Computed values

According to PBE, a neutral indium vacancy defect (3-fold site) in trigonal In2AlNSb2 (space group P3m1) (24 atoms per supercell, pure elements as reference) (remark: doubtful: it includes the strain energy of another functional's geometry) has an E_f of 1.1 eV.
At the PBEsol level, neutral antisite tellurium on the molybdenum sublattice (site 4 of 4) in trigonal ordered MoSe1.75Te0.25 (space group P3m1) (48 atoms per supercell, pure elements as reference) (remark: doubtful: it includes the strain energy of another functional's geometry) shows an E_f of 5.2 eV.
According to LDA, a neutral tantalum vacancy defect in tetragonal Ba2AlTaO6 (space group P4/mmm) (40 atoms per supercell, pure elements as reference) (remark: doubtful: it includes the strain energy of another functional's geometry) has an E_f of 15.9 eV.
According to SevenNet-0 (machine-learned potential), a neutral native selenium interstitial in tetragonal Sc2O2Se (space group I4/mmm) (25 atoms per supercell, pure elements as reference) has an E_f of 0.5 eV.
At the PET-OMat-S (machine-learned potential) level, a neutral S vacancy in NbWS2Se2 (space group P-6m2) (24-atom cell, from the pure elements) (remark: doubtful: it includes the strain energy of another functional's geometry) shows an E_f of 2.6 eV.
At the r²SCAN level, a neutral platinum vacancy defect in tetragonal PtAu (space group P4/mmm) (32-atom simulation cell, Pt-rich chemical potentials) shows an E_f of 0.5 eV.
At the r²SCAN level, a neutral calcium vacancy defect in C14 CaMg2 (36-atom simulation cell, Mg-rich chemical potentials) (remark: doubtful) shows an E_f of 1.4 eV.
According to r²SCAN+D3(BJ), a neutral sulfur vacancy defect (site 2 of 2) in trigonal ordered AlTe0.25Se0.25S0.5 (space group P3m1) (72 atoms per supercell, pure elements as reference) has an E_f of 4.5 eV.
At the SevenNet-l3i5 (machine-learned potential) level, neutral antisite magnesium on the tin sublattice in tetragonal ordered MgSn0.5Si0.5N2 (space group I-4) (32 atoms per supercell, pure elements as reference) shows an E_f of 1.6 eV.
According to PET-MAD-S 1.6 (machine-learned potential), a neutral Si vacancy (site 5 of 7) in Si7CGe6 (space group P1) (28-atom cell, from the pure elements) has an E_f of 2.5 eV.
At the PET-MAD-S 1.6+D3(BJ) (machine-learned potential) level, neutral antisite tin on the sulfur sublattice in a sheet of SnS2 (36-atom simulation cell, Sn-rich chemical potentials) shows an E_f of 1.5 eV.
According to PBEsol, a neutral titanium vacancy defect in rutile TiO2 (24-atom simulation cell, O-rich chemical potentials) (remark: doubtful: the run may have ended in a false, metastable or unconverged electronic or spin state) has an E_f of 5.8 eV.